formula	space group	case	method	lowest optical phonon at the zone centre (negative if imaginary) [cm⁻¹]
rhombohedral Co2NiGe2	#160	uniaxial [11-20] strain of -0.8%	SevenNet-l3i5 (machine-learned potential)	131.2
trigonal CdHgBe2Te4	#156	-	r2SCAN	18.80